Computed values

## amorphous phase of In-Ga-Zn-O with 4:1:1 cation stoichiometry, In atom (bonded to 5 O; 3.88 Å from the defect) at interstitial H (charge -1; as H on metal; nearest metals Zn at 1.7 Å, Ga at 1.7 Å, Zn at 2.3 Å, Zn at 2.7 Å and Ga at 3.1 Å)
r2SCAN meta-GGA results
remark: such values missed their lab check, which had only other elements; a learned potential made the glass; usually not the lowest form at this charge; the sign means little, as η is near 1
C_Q(¹¹⁵In): 48 MHz
asymmetry parameter η of the electric field gradient tensor: 0.91

## isolated neutral Ru–Xe atom pair, lowest-lying state found, measured from the free-atom dissociation limit
scalar-relativistic ωB97M-V results
remark: not checked against measurements
interaction energy at a separation of 2.4 Å: 0.457 eV
interaction energy at a separation of 2.6 Å: 0.268 eV
interaction energy at a separation of 2.8 Å: 0.149 eV
interaction energy at a separation of 3 Å: 0.026 eV
interaction energy at a separation of 3.25 Å: -0.031 eV

## bare Ru(0001), reaction HfCp(NMe2)3 → Hf(C5H5)(NMe2)2* + NMe2* (HfCp(NMe2)3 = (cyclopentadienyl)tris(dimethylamido)hafnium) at a full inhibitor layer of 1,2,4-triazole (bound by triazole → C2H3N3*; 3.8 per nm²), less one molecule per cell,, 1.57 nm² cell
r2SCAN+rVV10 results
remark: not checked against measurements; an unconfirmed saddle
transition-state level, with the zero of energy at the separated reactants: -0.45 eV
reaction barrier from the adsorbed state: 0.89 eV
inhibitor-induced shift in transition-state energy (inhibited minus uninhibited surface, each at its best site): 2.04 eV

## amorphous phase of In-Ga-Zn-O with 10:1:1 cation stoichiometry, H atom (neighbours In at 1.82 Å (which has 5 O), In at 2.15 Å (5 O); nearest O at 2.75 and 2.76 Å) at interstitial H (charge -1; as H on metal; nearest metals In at 1.8 Å, In at 2.1 Å, In at 2.9 Å, In at 2.9 Å and In at 3.2 Å)
r2SCAN meta-GGA results
remark: such values missed their lab check, which had only other elements; a learned potential made the glass; usually not the lowest form at this charge
quadrupolar coupling C_Q(²H): 0.051 MHz
asymmetry parameter η of the electric field gradient tensor: 0.29